DFT results

We ran SevenNet-0 (machine-learned potential) on hexagonal GaInO3 and found that its ΔHf is -1.76 eV atom⁻¹.